Computed values

| Formula | System | Functional | Remark | Mean electronic polarisability at zero frequency [Å^3] |
|---|---|---|---|---|
| gaseous SiH2(OEt)2 | name: diethoxysilane | ωB97M-V without VV10//ωB97X-D3(BJ) | not checked against measurements | 12.6 |
| gaseous ZnH(NEtMe) | name: (ethylmethylamido)hydridozinc | ωB97M-V without VV10//ωB97X-D3(BJ) | not checked against measurements | 11.2 |
| gaseous ReO2H | name: hydridodioxorhenium | ωB97M-V without VV10//ωB97X-D3(BJ) | not checked against measurements; a ground state's spin is unsure | 6.49 |
| gaseous Ru(C6H6) | name: (benzene)ruthenium | ωB97M-V without VV10//ωB97X-D3(BJ) | not checked against measurements | 14.9 |
| gaseous Ru(C2Me2)(CO)3 | name: (2-butyne)tricarbonylruthenium | ωB97M-V without VV10//ωB97X-D3(BJ) | not checked against measurements | 19.8 |
| gaseous Zr(NEt2) | name: (diethylamido)zirconium | ωB97M-V without VV10//ωB97X-D3(BJ) | not checked against measurements; a ground state's spin is unsure | 26.2 |
| gaseous ZrCl | name: zirconium monochloride | ωB97M-V without VV10//ωB97X-D3(BJ) | not checked against measurements; a ground state's spin is unsure | 17.8 |
| gaseous WO3 | name: tungsten trioxide | ωB97M-V without VV10//ωB97X-D3(BJ) | not checked against measurements | 6.61 |
| gaseous Pt(PF3)2 | name: bis(trifluorophosphine)platinum | ωB97M-V without VV10//ωB97X-D3(BJ) | not checked against measurements | 12.8 |
| gaseous SbCl2(SH) | name: dichloro(sulfanyl)antimony | ωB97M-V without VV10//ωB97X-D3(BJ) | not checked against measurements | 13.6 |
| gaseous Ga(tBu) | name: (tert-butyl)gallium | ωB97M-V without VV10//ωB97X-D3(BJ) | not checked against measurements | 13.9 |
| gaseous AlH2(tBu) | name: (tert-butyl)dihydridoaluminium | ωB97M-V without VV10//ωB97X-D3(BJ) | not checked against measurements | 12.1 |
| gaseous InFI | name: fluoroiodoindium | ωB97M-V without VV10//ωB97X-D3(BJ) | not checked against measurements | 11.5 |
| gaseous PH2(OtBu) | name: (tert-butoxy)phosphine | ωB97M-V without VV10//ωB97X-D3(BJ) | not checked against measurements | 12.1 |
| gaseous SeO2 | name: selenium dioxide | ωB97M-V without VV10//ωB97X-D3(BJ) | not checked against measurements | 4.69 |
| gaseous Me2S | name: dimethyl sulfide | ωB97M-V without VV10//ωB97X-D3(BJ) | not checked against measurements | 7.37 |